Compound, Theory, Density of states within about 0.4 eV of the Fermi energy [states/eV per atom]
stage-2 lithiated graphite (LiC12), rev-vdW-DF2, 0.126